We ran r2SCAN+SOC on the neutral point defect Pt_Mg in MgTiPt6 (P4/mmm) (32-atom supercell, referenced to the pure elements) (remark: doubtful: it includes the strain energy of another functional's geometry) and found that its formation energy E_f is 2.88 eV.
We ran DFT (PBEsol) on the neutral point defect V_N (site 4 of 4) in Hf2ZrNbN4 (Pmm2) (32-atom supercell, referenced to the pure elements) and found that its formation energy E_f is 3.46 eV.